Ge dangling-bond defect of the Ge_2O≡Ge type near the interface of HfO₂ on Ge(001), 0.4 Å into the Ge from interface 2, the lower (001) face of Ge against HfO2, total charge 0, reaction: among the atoms of Ge-H + HF, a step that breaks Ge-H, O-Hf, Hf-O, O-H and Hf-F and forms Ge-F, Hf-O and H-H
functional: HISS
remark: one path at one site in one model; an end point may not be fully relaxed; may include a change elsewhere in the stack; not checked against measurements
relative energy of the final state (zero = neutral passivated site alone + HF gas): 0.19 eV